First-principles data

Calculations on the elementary step Ru(CH3)Cl(CO)3* + H* → RuCl(CO)3* + CH4* on Ru(0001) with optB88-vdW//rev-vdW-DF2 (remark: this method puts whole depositions too far uphill) yield a surface reaction energy ΔE, each adsorbate in its own cell of -0.39 eV.

With optB88-vdW//rev-vdW-DF2, we obtain for the reaction MoCp2Cl2* + Al(CH3)2* → MoCp2Cl* + Al(CH3)2Cl* on Mo(110) (remark: this method puts whole depositions too far uphill) a surface reaction energy ΔE, each adsorbate in its own cell of -2.69 eV.